[PBEsol] hexagonal RbSrSb in P6₃/mmc, on the lattice of KSrSb: mean distance to the nearest neighbour = 3.405 Å, mean distance from the Rb site to its 14 nearest neighbours = 3.744 Å
[r²SCAN] tetragonal Ta₂Cr₃ in I4/mmm, on the lattice of V2Cr3: mean distance to the nearest neighbour = 2.453 Å, mean distance from the Ta site to its 14 nearest neighbours = 2.670 Å
[PBEsol] RhAs in P63/mmc, on the lattice of CoAs: mean distance to the nearest neighbour = 2.376 Å, mean distance from the Rh site to its 8 nearest neighbours = 2.401 Å
[r²SCAN] orthorhombic Y₃Ge₇ in Cmmm, +3.6% biaxial strain in the (001) plane, other dimensions held: mean distance to the nearest neighbour = 2.895 Å, shortest distance from Ge to its first shell of neighbours = 2.609 Å, longest distance from Ge to its first shell of neighbours = 3.160 Å